Calculated properties

Task: estimate the DFT-HSE06 result for VPdTe4 [Cm].
Answer: D(E) averaged from about 0.2 eV below to about 0.2 eV above EF 0.273 states/eV per atom, spin polarisation in the vicinity of the Fermi level 0.67 % and largest local magnetic moment (spin contribution) 1.560 Bohr magnetons

Task: estimate the DFT-PBEsol result for La4Au3Ag [#25].
Answer: D(E) averaged from about 0.2 eV below to about 0.2 eV above EF 0.801 states/eV per atom, polycrystalline shear modulus in the Voigt-Reuss-Hill approximation 12.32 GPa, VRH-averaged elastic modulus E 34.87 GPa, Voigt-Reuss-Hill Poisson ratio ν_VRH 0.415, polycrystalline longitudinal sound velocity 2.959 km s⁻¹ and aggregate shear-wave velocity VS 1.126 km s⁻¹

Q: What does DFT-r2SCAN give for MoTi2NbN4 [R3m]?
A: The D(E) averaged from about 0.2 eV below to about 0.2 eV above EF is 0.460 states/eV per atom.

Q: What does DFT-PBEsol give for ZrTaMo4 [#65] (strained +3.6% in shear between [010] and [001])?
A: The D(E) averaged from about 0.2 eV below to about 0.2 eV above EF is 0.546 states/eV per atom, the E_strain is 5.440 meV/atom and the shear stress component is 3.043 GPa.

Measurements on Mn3Si (DO3, Fm-3m) find an ordered moment of 1.72 μB (for Mn, B site).
Task: estimate the MS-B86bl result for trimanganese silicide [#223].
Answer: D(E) averaged from about 0.2 eV below to about 0.2 eV above EF 1.241 states/eV per atom, spin polarisation in the vicinity of the Fermi level 42.04 % and largest local magnetic moment (spin contribution) 0.713 Bohr magnetons

Task: estimate the DFT (LDA) result for In4AlN3As2 [Cm] (+2% uniaxial strain along [010]).
Answer: D(E) averaged from about 0.2 eV below to about 0.2 eV above EF 0.068 states/eV per atom

Task: estimate the DFT-PBEsol result for cobalt mononitride [#216].
Answer: D(E) averaged from about 0.2 eV below to about 0.2 eV above EF 0.708 states/eV per atom and Fermi velocity averaged over the Fermi surface 5.057 10⁵ m/s

Q: What does DFT (LDA) give for IrPt2PdSi4 [#6] (uniaxially strained by -2.4% along [001])?
A: The D(E) averaged from about 0.2 eV below to about 0.2 eV above EF is 0.233 states/eV per atom.